Calculated properties

compound & system & functional & minimum N-Ga bond distance at the defect in the 64-site cell with one k-point [Å] & total spin magnetic moment [Bohr magnetons] \\
\hline
gallium arsenide (GaAs) & nitrogen–vacancy complex (N_As–V_As), charge state +3, Cs symmetry & r2SCAN & 1.968 & 0 \\